Compound & Space group & System & Functional & Remark & Result & measured \\
\hline
samarium iron carbide SmFe2C2 & I4/mmm, no. 139 & -1.5% isotropic strain within the (100) plane & r2SCAN & - & magnetic moment 0.9 μB/atom & - \\
intermetallic Mo4Rh8Co3Ir & Cm, no. 8 & - & MACE-MPA-0 (machine-learned potential) & without LO-TO splitting & highest zone-center phonon 238 cm-1 & - \\
barium calcium mercury phosphide BaCaHgP2 & Cmc2_1, no. 36 & - & PBEsol+D3 & - & electron effective mass 0.15 m_e & - \\
ordered Mg0.8Hg0.2Te & R-3m, no. 166 & pressure: 2 GPa & r2SCAN & - & lattice constant a 4.173 Å; lattice constant c 51.50 Å; density 6.000 g/cm³; mean distance to the nearest neighbour 2.950 Å; shortest distance from Hg to its first shell of neighbours 3.024 Å; longest distance from Hg to its first shell of neighbours 3.024 Å & - \\
scandium palladium silicide Sc5PdSi4 & P4/mmm, no. 123 & - & r2SCAN & doubtful: the cell's symmetry or starting geometry may have kept it from a lower structure & formation energy -0.6 eV/atom & - \\
V2Pd3 & I4/mmm & - & MACE-MPA-0 (machine-learned potential) & - & formation energy -0.2 eV/atom & - \\
lead ruthenium bismuth oxide Pb2RuBiO6 & Fm-3m, no. 225 & - & PBEsol & - & formation energy -1.0 eV/atom & - \\
cesium potassium manganese selenide CsK2MnSe4 & I-42m, no. 121 & parallel spins & r2SCAN & - & largest spin moment on one atom 2.342 μB & - \\
barium hafnium bismuth oxide BaHfBi2O8 & C2/m, no. 12 & - & HSE06 & - & density 7.453 g/cm³; mean distance to the nearest neighbour 2.070 Å; lattice constant a 8.094 Å; lattice constant b 6.593 Å; lattice constant c 7.376 Å; β of the conventional cell 102.7 ° & - \\
γ-Si3N4 & Fd-3m, no. 227 & uniaxial strain ∥ [110]: +0.8% & r2SCAN & - & hole mass (harmonic mean over directions) 0.746 m_e; energy relative to the unstrained cell 1.083 meV/atom; uniaxial stress, positive in tension 5.242 GPa & - \\
Ge3SeSTe & C2/c & - & PBEsol & - & volume 22 Å³/atom & - \\
intermetallic PdPtAu7 & P-31m, no. 162 & - & r2SCAN & - & formation energy 0.0 eV/atom & - \\
FePtPd2 & P3m1 & - & PBEsol+DMFT & - & largest lasting moment of a d shell in the paramagnet 2.758 μB; largest instantaneous moment of a d shell 2.931 μB & - \\
intermetallic MgNi2Al & P6_3/mmc, no. 194 & - & vdW-DF-cx & - & lowest optical phonon at the zone centre (negative if imaginary) 109.2 cm⁻¹ & - \\
chromium cobalt gallium sulfide Cr4CoGaS8 & F-43m, no. 216 & - & PBEsol & doubtful & formation energy -0.7 eV/atom & - \\
FeSi2 & Cmce & - & r²SCAN+rVV10 & - & calculated smallest direct gap 1.043 eV & smallest direct gap 0.89 eV (β, single crystal, n-type, extrapolated to 0 K, photoconductivity) \\
RbCaSbBr6 & P-31m, no. 162 & - & PBEsol0 & - & calculated band gap 2.4 eV & - \\
Zr6GeBi2 & P-62m, no. 189 & ordering with P-62m symmetry, 42% of pairs unlike & r2SCAN & - & density of states within about 0.4 eV of the Fermi level 0.541 states/eV per atom; energy relative to the P-62m order with 50% unlike pairs 112.0 meV/atom & - \\
intermetallic Ti2CoAu & P4/mmm, no. 123 & - & LDA & doubtful: it includes the strain energy of another functional's geometry & formation energy -0.4 eV/atom & - \\
K4Au2PBi & Amm2, no. 38 & uniaxial [100] strain of +2%, laterally clamped & LAK & - & calculated smallest direct gap 1.294 eV & - \\
molybdenum aluminum nitride Mo2AlN & P6_3/mmc, no. 194 & - & vdW-DF-cx & - & density of states within about 0.2 eV of the Fermi level 0.780 states/eV per atom & - \\
strontium vanadium antimonide SrVSb2 & R-3m, no. 166 & - & MACE-MPA-0 (machine-learned potential) & doubtful: it relaxed to a cell whose proportions differ from the given one's by over 8% & bulk modulus 51 GPa & - \\
indium gallium zinc oxide InGaZnO4 & R3m, no. 160 & +1.5% (10-10) biaxial strain, out-of-plane dimension fixed & PBEsol & - & electron effective mass 0.17 m_e & unstrained InGaZnO4 (amorphous): electron mass 0.34 m_e \\
tin nitride Sn3N4 & Pnma, no. 62 & - & PBEsol & doubtful & formation energy 0.2 eV/atom & - \\